Q: What does PBEsol on HSE06 geometries give for the Si-vacancy pair (Si<sub>Hf</sub>–V<sub>O</sub>) in monoclinic HfO<sub>2</sub> (#14) (charge +1, spin 1/2, on the O site with 3 Hf at a mean 2.08 Å, about C1 symmetry, nucleus: Hf with 6 O at 2.02 to 2.29 Å, 3.8 Å from the atom with the most spin) (remark: hardly checked against measurements for such a metal; this charge is never the stable one; the orbital term is left out, and may be large; the isotropic part lacks core polarization)?
A: The Hf-177 isotropic HFCC is 247 MHz and the axial hyperfine constant b of hafnium-177 with A∥ = a + 2b is 11.2 MHz.

Q: What does DD-PBE0 on HSE06 geometries give for the vacancy-H pair (V<sub>O</sub>–H<sub>i</sub>) in zircon-type HfSiO<sub>4</sub> (charge 0, spin 1/2, about Cs symmetry, nucleus: Hf with 7 O at 2.12 to 2.25 Å, with the most spin) (remark: hardly checked against measurements for such a metal; this charge is never the stable one; the orbital term is left out, and may be large; the isotropic part lacks core polarization)?
A: The Hf-177 isotropic HFCC is 66.7 MHz and the axial hyperfine constant b of hafnium-177 with A∥ = a + 2b is 10.0 MHz.

Task: estimate the r²SCAN on HSE06 geometries result for substitutional Ga on the Hf site (Ga<sub>Hf</sub>) in HfZrO<sub>4</sub> (#7) (polar orthorhombic phase, Hf and Zr in alternate (001) planes, charge -2, spin 1/2, about C1 symmetry, nucleus: Hf with 7 O at 2.01 to 2.28 Å, 3.57 Å from the atom with the most spin) (remark: this charge is never the stable one; the isotropic part lacks core polarization).
Answer: Hf-177 isotropic HFCC 0.74 MHz and axial hyperfine constant b of hafnium-177 with A∥ = a + 2b 0.64 MHz